Calculated properties

Q: What does PBEsol give for Au4AgIn (Cmmm)?
A: The mean density of states in a window of roughly ±0.2 eV centred on EF is 0.282 states/eV per atom.